First-principles data

| crystal | symmetry | theory | remark | alloy formation enthalpy from the Pbam parent compounds InBi₂Se₄ and AlBi₂Se₄ [meV/atom] |
|---|---|---|---|---|
| AlInBi4Se8 | P2/m | PBEsol | doubtful: the cell and its end members may not have kept one structure | 10.65 |